Calculated properties

Crystal	Space group	Functional	Result
C<sub>13</sub>H<sub>16</sub>I<sub>2</sub>N<sub>4</sub>O	P-1	r²SCAN+rVV10 shifted to the HSE06 gap	refractive index at long wavelengths 1.88; electronic permittivity 3.53; refractive index at 589 nm 1.98; birefringence at long wavelengths 0.330; birefringence at 589 nm 0.369; Abbe number 8.7
C<sub>3</sub>H<sub>10</sub>CdCl<sub>3</sub>N	Pnma	r²SCAN+rVV10 shifted to the HSE06 gap	onset of direct absorption at 1 per μm 6.04 eV; calculated onset above band gap 0.27 eV; onset of direct absorption at 10 per μm 6.37 eV; direct absorption at 589 nm 0.00 per μm; efficiency of an ideal solar cell 0.5 μm thick by direct absorption 0.0 %
LaIr2GeP	P4/nmm	HSE06	calculated band gap with spin-orbit coupling 0.00 eV
NaAgCrCl<sub>6</sub>	C2	r²SCAN+U	hole mass (at 7° from [10−1]) 14 m_e; hole mass (along b) 26 m_e; hole mass (at 12° from [101]) 36 m_e